Simulation summary

DFT-r2SCAN run on Ta substituting for Si at the (112)[1-10] symmetric tilt grain boundary in C11b MoSi2, 1.22 solute atoms per nm² (remark: not checked against measurements) finished: segregation energy relative to the equivalent site in bulk MoSi2 (negative if bound), most stable site = -2.15 eV